DFT results

* SnIr2TeS2 (space group P21): r2SCAN+rVV10 density 10.36 g/cm^3, ΔE vs. competing phases 29 meV atom⁻¹, cohesive energy 4.97 eV atom⁻¹
* NdYC (space group R-3m): rev-vdW-DF2 density 5.71 g/cm^3
* Hf2SbAs (space group P63/mmc), temperature: 1800: PET-MAD maximum minus minimum axial CTE (300–1800 K, uMLIP MD) 3.4 ppm/K
* PbHgS2 (10-14) surface (space group R-3m): r2SCAN+rVV10 ionization potential 4.7 eV
* ZrCu2Si2 (space group I4/mmm): r2SCAN meta-GGA formation energy per atom -0.5 eV atom⁻¹
* Cu3NiTe4 (space group I-42m): r2SCAN+rVV10 elastic shear modulus 9 GPa, Young's modulus of elasticity 25 GPa
* Pt2B (space group Pnnm): r2SCAN meta-GGA incompressibility 250 GPa
* YHf2ZrN5 (space group Cmcm): r2SCANh formation energy per atom -1.9 eV atom⁻¹
* Re16Al16Si15As (space group P4mm): r2SCAN meta-GGA mean atomic volume 14 Å³/atom
* Ir2Te3 (space group R-3c): r2SCAN meta-GGA density 10.93 g/cm^3, ΔE vs. competing phases 55 meV atom⁻¹, cohesive energy 4.47 eV atom⁻¹, total density of states (TDOS) at EF 0.05 per eV per atom
* YCu3O6 (space group C2/m): r2SCAN+U+rVV10 mean atomic volume 11 Å³/atom
* CsCaYTe3 (space group P21/m), (001) surface: r2SCAN+rVV10 semilocal ionization energy 1.79 eV, CBM depth below vacuum (semi-local functional) 0.18 eV
* α-SrSiO3: r2SCAN meta-GGA elongation of the Wulff shape 1.44, equilibrium morphology flatness 1.13, relative area of the most exposed facet family in the Wulff construction 27 %, average surface energy of the equilibrium crystal shape 0.85 J/m^2, E_f of a 5 nm nanoparticle -3.163 eV atom⁻¹
* Mg4HfTi3N8 (01-12) surface (space group R-3m), slab: large: the study of adsorption in HSE06 (starting from r2SCAN+rVV10's structures) (remark: on one of two sides that nearly tie) HSE06 adsorption energy of CO -0.59 eV
* MgHgSe2 (space group Pmn21): G0W0 from r2SCAN (with r2SCAN's spin-orbit coupling added) theoretical ΔEg (direct minus fundamental, SOC-corrected G0W0) 0.00 eV
* Ga7TcSi8O28 (space group P1): PBE0 formation energy per atom -2.4 eV atom⁻¹
* Os3Ga2Sb5 (space group I-43m): r2SCAN+rVV10 density 11.24 g/cm^3, ΔE vs. competing phases 60 meV atom⁻¹, cohesive energy 4.64 eV atom⁻¹
* NdBe2BN3H (space group Ama2): r2SCAN meta-GGA mean atomic volume 10 Å³/atom
* GaAlO3 (space group P2/c): PBE0 magnetic moment per atom 0.0 μB per atom
* K4Cu2Te2S (space group C2/c), Ni atom occupying a Cu lattice site (Ni(Cu)): the study of a defect (r2SCAN, along one configuration coordinate) RT width of the acceptor PL band 0.35 eV
* MgBe10C4N2 (space group P-4m2): r2SCAN meta-GGA density 2.55 g/cm^3, ΔE vs. competing phases 26 meV atom⁻¹, cohesive energy 5.22 eV atom⁻¹
* Sc3GeSi4 (space group P-6): GGA-PBEsol formation energy per atom -0.7 eV atom⁻¹
* Pt4Al (space group I4/m): r2SCAN meta-GGA incompressibility 244 GPa
* GaSi3C3N (space group C2221): r2SCAN meta-GGA theoretical smallest direct band-gap energy Eg,dir 1.89 eV